DFT results

Crystal & Symmetry & Functional & Plasma frequency [eV] & Root-mean-square Fermi velocity [×10⁵ m/s] & ρλ [×10⁻¹⁶ Ω m²] & min. plasma freq. [eV] & max. plasma freq. [eV] & Figure of merit ρλ along the optimal transport axis [×10⁻¹⁶ Ω m²] \\
\hline
NbSnSb & Fmmm & r2SCAN meta-GGA & 2.86 & 4.60 & 29.9 & 2.65 & 3.20 & 23.9 \\